| crystal | system | method | remark | free energy ΔG of the fourth reaction intermediate referenced to infinitely separated reactants (adduct, 25 °C) [kJ mol⁻¹] | Gibbs energy change from the separated reactants to the fifth transition state (Si–N bond rupture) at 25 °C [kJ mol⁻¹] | free energy of the product complex with respect to the isolated reactants at 25 °C [kJ mol⁻¹] |
|---|---|---|---|---|---|---|
| aqueous cleavage of the Si-N bond of Si(SiH3)(NH2)2-NHSiH3 (a cluster model of silicon-rich nitride) by HF with H3O⁺ | microsolvated by 3 additional H2O, c(preassociated etchant) = 1 mol/L, associative path | r²SCAN-D4/SMD//B3LYP-D4 | this method missed its lab check | -113.7 | -99.9 | -130.7 |